Simulation summary

Q: What does hybrid DFT (HSE06) give for F incorporated on the O sublattice in α-Zn2V2O7 (C2/c) (on the 8f position with (x, y, z) = (0.22, 0.42, 0.11))?
A: The transition level above valence band (+1/0) is 2.33 eV and the transition level below conduction band (+1/0) is 1.71 eV.

Q: What does hybrid DFT (HSE06) give for a Ga interstitial in Sr3Ga2P4 (C2/c) (remark: further charges may be stable)?
A: The transition level above valence band (+3/+1) is 0.58 eV and the transition level below conduction band (+3/+1) is 1.19 eV.

Task: estimate the DD-RSH-CAM result for a Te vacancy in rhombohedral GeSb2Te4 (on the 6c site with fractional coordinates (0, 0, 0.13)) (remark: further charges may be stable).
Answer: transition level above valence band (+2/0) 0.08 eV and transition level below conduction band (+2/0) 0.29 eV

Q: What does DD-RSH-CAM give for a Se vacancy in Ge3As2Se6 (R-3m) (on the 6c site with fractional coordinates (0, 0, 0.19)) (remark: further charges may be stable)?
A: The transition level above valence band (+2/0) is 0.12 eV and the transition level below conduction band (+2/0) is 0.36 eV.